First-principles data

With rev-vdW-DF2//r2SCAN+rVV10, we obtain for the reaction O(surface) + F2(g) → 2 F(surface) + 1/2 O2(g) on fluorinated ZnO(10-10) (wurtzite, rearranged, with F) following O → 2 F substitution at 2.2 sites/nm² (1.34 nm² supercell) (remark: not checked against measurements; a rebuilt layer, which a real surface needn't reach) a ΔE_r averaged over coverage from 0 to this value of -4.18 eV.

With rev-vdW-DF2//r2SCAN+rVV10, we obtain for the reaction 1/2 O2(g) → O(surface) on clean p(2×2)-reconstructed Ge(100) surface with asymmetric (buckled) dimers after uptake of 12.5 O atoms/nm² (1.28 nm² supercell) (remark: r2SCAN+rVV10 missed its lab check on metals; a rebuilt layer, which a real surface needn't reach) a ΔE_r averaged over coverage from 0 to this value of -2.64 eV and a ΔE_r averaged over the coverage interval starting at 9.4 nm⁻² and ending at this coverage of -2.46 eV.

With RPBE//r2SCAN+rVV10, we obtain for the reaction NH2(surface) + 1/2 F2(g) → F(surface) + 1/2 N2(g) + H2(g) on β-Si3N4(0001) terminated by 6.0 NH2 and 6.0 NH per nm², after substitution of 2.0 NH2 per nm² by F (1.50 nm² supercell) (remark: not checked against measurements) a ΔE_r averaged over coverage from 0 to this value of -3.08 eV.

With HSE06//r2SCAN+rVV10, we obtain for the reaction O(surface) + 2 HCl(g) → 2 Cl(surface) + H2O(g) on Cl-substituted bixbyite Y2O3(111) (initially bare, 4.6 O nm⁻² replaced, 2 Cl for each) (1.94 nm² supercell) (remark: not checked against measurements; a rebuilt layer, which a real surface needn't reach) a ΔE_r averaged over coverage from 0 to this value of -2.37 eV and a ΔE_r averaged over the coverage interval starting at 3.1 nm⁻² and ending at this coverage of -1.31 eV.